Computed values

Crystal & System & Theory & Remark & Result \\
\hline
amorphous InGaZnO4 with 6.9 OH per nm² & surface Ga atom (bonded to 4 O, and to N of the adsorbate; 1.1 Å below the adsorbate-free surface's top heavy atom) beside the adsorbed product of the step O-Ga(NMe2)2* + H2O → O-Ga(NMe2)(OH)* + HNMe2 (earlier: Ga(NMe2)3 monomer binds at O-H and loses NMe2 as HNMe2), coverage 0.86 per nm² & r²SCAN ΔSCF on r²SCAN+rVV10 geometries & its lab check passed, but had no case like this; one small patch, and a learned potential made the glass; the surface is metastable, as it has a lower form; the product may have lower forms & XPS chemical shift of Ga 2p3/2 from the substrate component 0.28 eV; initial-state term of ΔEB(Ga 2p3/2) relative to the substrate line 0.03 eV; Ga 2p3/2 final-state shift vs. the substrate line 0.25 eV \\
clean (10-10) surface of GaN & surface Ga atom (bonded to 3 N, and to N of the adsorbate; level with the adsorbate-free surface's top heavy atom) beside intact adsorbed SiH3(NiPr2), adsorbate coverage of 1.01 per nm² & PBEsol ΔSCF on r²SCAN+rVV10 geometries & its lab check passed, but had no case like this; at best metastable, as a reacted form is lower & XPS chemical shift of Ga 2p3/2 from the substrate component 0.35 eV \\
clean (110) surface of GaAs & surface Ga atom (bonded to 3 As, and to N of the adsorbate; 0.2 Å below the adsorbate-free surface's top heavy atom; one of 2 alike) beside intact adsorbed Sn(NMe2)4, adsorbate coverage of 0.74 per nm² & PBEsol ΔSCF on r²SCAN+rVV10 geometries & its lab check passed, but had no case like this; partly dissociated, with a bond stretched by over 18% & XPS chemical shift of Ga 2p3/2 from the substrate component -0.08 eV \\
hydroxylated β-Ga2O3(010) surface with 5.8 terminal and 5.8 bridging OH groups per nm² & surface Ga atom (bonded to 5 O, and to F of the adsorbate; 1.9 Å below the adsorbate-free surface's top heavy atom; Ga-O 1.88 to 2.12 Å, Ga-adsorbate F 2.06 Å) beside intact adsorbed MoF6, adsorbate coverage of 0.73 per nm² & PBEsol ΔSCF on r²SCAN+rVV10 geometries & its lab check passed, but had no case like this; at best metastable, as a reacted form is lower; a bond of the surface opens & XPS chemical shift of Ga 2p3/2 from the substrate component 0.54 eV \\
hydroxylated monoclinic HfO2(-111), with 2.3 terminal OH and 2.3 bridging OH per nm² & Ga atom (in C4H10Ga; bonded to 2 C, and to 2 O of the surface) of the adsorbed product of the step O-H* + GaEt3 → O-GaEt2* + C2H6, coverage 0.76 per nm² & r²SCAN ΔSCF on r²SCAN+rVV10 geometries & not checked against measurements; the product may have lower forms & gallium 2p3/2 core-level binding-energy shift relative to gas-phase TEG Ga bonded to 3 C -0.99 eV; initial-state part of the Ga 2p3/2 shift (relative to Ga bonded to 3 C in gaseous GaEt3) -0.10 eV; final-state (screening) part of the Ga 2p3/2 shift (relative to Ga bonded to 3 C in gaseous GaEt3) -0.89 eV \\
clean (110) surface of In0.5Ga0.5As & surface Ga atom (bonded to 3 As, and to N of the adsorbate; 0.6 Å below the adsorbate-free surface's top heavy atom) beside intact adsorbed NH3, adsorbate coverage of 0.69 per nm² & HSE06 ΔSCF on r²SCAN+rVV10 geometries & its lab check passed, but had no case like this; the alloy is an ordered stand-in & XPS chemical shift of Ga 2p3/2 from the substrate component 0.04 eV \\